We ran rev-vdW-DF2 on the band of the Hf-N stretch of N bonded to two C and Hf (mixed with the torsion of CH3 bonded to C; one mode per cell) at the reacting site after the step O-H* + Hf(NEt2)4 → O-Hf(NEt2)3* + HNEt2 on α-cristobalite SiO2(101) with 4.9 single silanols per nm² (1.6 nm² cell) (remark: not checked against measurements; the product may have lower forms; less sure, as it couples to atoms that were held) and found that its out-of-plane IR intensity per cell is 0.1 km/mol.